Calculated properties

In<sub>5</sub>AlP<sub>2</sub>As<sub>4</sub> in Pm | PET-MAD-S 1.6 (machine-learned potential) | elastic-constant Debye temperature T<sub>D</sub> 266.2 K
hcp Au in P63/mmc, +1.6% biaxial strain in the (11-20) plane, other dimensions held | EAM (force field) | E<sub>strain</sub> 9.724 meV atom⁻¹ | avg. in-plane stress (+ = tension) 5.527 GPa
CdS in P3m1 | r²SCAN | computed E<sub>g</sub> 1.5 eV; vs expt.: CdS (phase not stated): band gap 2.4 eV (direct, bulk)
Pt<sub>3</sub>PdGeSi<sub>3</sub> in Pm, external pressure of 16 GPa | WC | density of states within about 0.2 eV of the Fermi energy 0.228 states/eV per atom
Mn2NiZn in P4/mmm, +2% uniaxial strain along [100], other dimensions held | GGA-PBE | magnetization M 1.9 μB/atom
ZrSi<sub>5</sub>N<sub>8</sub> in I-4 | PET-OMat-S (machine-learned potential) (remark: doubtful: the cell is unstable against strain in DFT) | K<sub>0</sub> 218 GPa
LiAlI<sub>4</sub>, 2D sheet | GGA-PBE | ionization potential (IP) 6.0 eV
cubic perovskite BaFeO<sub>3</sub>, in the ferromagnetic phase | LDA | heat of formation -2.3 eV atom⁻¹